Computed values

BiSbTe3, two-dimensional (2D) nanosheet, both in-plane lattice constants changed by +0.5%
functional: HSE06@PBE
calculated bandgap energy: 1.14 eV

monoclinic HfWTi2C4 (C2/m)
functional: PBE
heat of formation: -0.71 eV per atom

tetragonal PdPt (P4/mmm), lattice fixed to that of PdNi
functional: PBEsol
bulk modulus K: 536 GPa

orthorhombic SnPbSi2O8 (Pmmm)
functional: MACE-MPA-0 (machine-learned potential)
mean atomic volume: 11.0 Å³/atom

trigonal LiMnAlF6 (P321)
functional: PBE+U
mean atomic volume: 11.3 Å³/atom

trigonal Hf6O (P-31c), (0001)-plane biaxial strain: +2%
functional: r2SCAN
mean density of states in a window of roughly ±0.4 eV centred on E_F: 0.524 states/eV per atom
mean in-plane stress σ_∥ (positive = tensile): 5.244 GPa

trigonal lanthanum yttrium oxide (P3m1), (10-10)-plane biaxial strain: -0.5%
functional: PBEsol
lowest zone-centre optic mode frequency (negative when imaginary): 120.4 cm-1

CsCl-type ScRu, (001)-plane biaxial strain: -1.5%
functional: PBE
remark: without LO-TO splitting
ω_max(Γ): 219 cm-1